PBEsol0 run on AlBN2, (11-20) surface slab, about 8 Å thick ({110} on the underlying cubic axes), with Sb for the outermost Al finished: electron affinity = 1.90 eV
DFT-LDA run on Fe2NiSe3 (#11) finished: density of states within about 0.4 eV of the Fermi level = 0.860 states/eV per atom, largest spin moment on one atom = 0.002 μB
PET-OMat-S (machine-learned potential) run on Pt2GeSi (010) surface (#11), 5.5 Å film finished: surface energy = 1.16 J/m²
PW91 run on wolframite indium orthoniobate (001) surface, 7.8 Å film finished: ionization potential = 6.62 eV
DFT (PBE) run on RhNiAs (100) surface (#129), 8.9 Å film finished: work function = 4.85 eV
PET-OMAD-S (machine-learned potential) run on TiTaRu4Al2 (#166) finished: lowest optical phonon at the zone centre (negative if imaginary) = 130.7 cm⁻¹
PBE+D3(BJ) run on ZrTiS4 (#164), neutral Ti-site vacancy, 24-atom cell (remark: doubtful: the moment doesn't fit the electron count, so bands are partly filled on this k-mesh) finished: net spin moment of the cell = 1.001 μB, largest spin moment on one atom = 0.117 μB
BLYP run on delta′-dititanium nitride (001) surface, 6.7 Å film (remark: doubtful: it includes the strain energy of another functional's geometry) finished: surface energy = 1.45 J/m²
PBE+D3 run on Sb2SSeTe (#160), free-standing 2D crystal, 3 layers finished: calculated band gap = 0.24 eV
DFT (PBE) run on As4SO2Se3, sheet (remark: doubtful) finished: electron affinity = 4.45 eV
PBE+D3(BJ) run on Sb2STe2 (#160), free-standing 2D crystal, 3 layers finished: mean distance to the nearest neighbour = 2.900 Å, height between the outermost atoms = 26.41 Å, mean spacing of the layers = 9.646 Å
DFT (PBEsol) run on MgZnSe2 (#160), neutral Se-site vacancy (next to 3 Mg and 1 Zn), 28-atom cell, from the pure elements finished: defect formation energy = 3.48 eV
r2SCAN meta-GGA run on CsRbPtI6 (#216) finished: energy of formation = -1.11 eV per atom
DFT (PBEsol) run on MnFe3Ni2 (#123), Cu replacing Ni, 12.5% Cu (remark: doubtful) finished: density of states within about 0.4 eV of the Fermi level = 1.053 states/eV per atom, spin polarisation near the Fermi level = -10.64 %, net spin moment of the cell = 23.88 μB, largest spin moment on one atom = 2.492 μB
r2SCAN meta-GGA run on Al4P3As (#38) finished: lattice constant a = 3.910 Å, lattice constant b = 7.818 Å, lattice constant c = 11.05 Å
DFT-LDA run on ZrTe2 (zirconium(IV) telluride) (#164) finished: density of states within about 0.2 eV of the Fermi level = 0.343 states/eV per atom, mean Fermi velocity = 5.348 10⁵ m/s
PET-OMat-S (machine-learned potential) run on Li2CrO3 (Cc) finished: volume = 8.5 Å³ per atom
HSE06@PBE run on PbGeSSe (Pmn21), (010) surface, 11.5 Å film finished: calculated band gap = 1.02 eV
r²SCAN+rVV10 run on HfSn2SiO8 (#5) finished: mean electron mass = 0.71 electron masses
DFT-LDA run on GaAlAsSb (11-20) surface (#160), 6.2 Å film finished: electron affinity = 5.01 eV
MS2 run on 4H-Cu (P63/mmc), (0001) surface, 10.4 Å film (remark: doubtful: the k-mesh, or the interpolation on it, may be too coarse) finished: work function = 4.97 eV [expt.: Cu (phase not stated): work function 4.65 eV (clean surface in vacuum)]
r²SCAN+rVV10 run on 3R-molybdenum(IV) telluride, neutral Mo-site vacancy, 36-atom cell finished: mean outward shift of the defect site's first shell of neighbours = -0.157 Å, largest shift of a host atom = 0.298 Å
DFT (PBE) run on NiZnAs2Te2 (100) surface (#31), 4.3 Å film finished: calculated smallest direct gap = 0.736 eV
revPBE+D3(BJ) run on KHgSb (#187) finished: density of states within about 0.4 eV of the Fermi level = 0.086 states/eV per atom